When a single Mo adatom on two layers of pseudomorphic W on Ru(0001) is calculated with PBEsol (remark: not checked against measurements; the search for paths was incomplete; probably depends on the cell's size; the added element's arrangement is assumed), the Ed (hopping, easiest direction) is 0.184 eV and the second-lowest directional hopping barrier for surface diffusion is 0.185 eV.

We ran rev-vdW-DF2 on a single Ir atom adsorbed on monolayer WS₂ (remark: the same calculation in r2SCAN+rVV10 missed its lab check on barriers) and found that its Ed (hopping, easiest direction) is 1.095 eV.

When a Ta adatom on bare RuAl(110) is calculated with r2SCAN+rVV10 (remark: this method missed its lab check on barriers; the program warned about an electronic state; the slab's magnetism may be an artefact), the Ed (hopping, easiest direction) is 1.729 eV.

We ran PBEsol on a single Ni adatom on diamond(111) with one H on each top C atom (remark: the same calculation in r2SCAN+rVV10 missed its lab check on barriers; it has partly or wholly broken a bond of the surface) and found that its Ed (hopping, easiest direction) is 0.730 eV.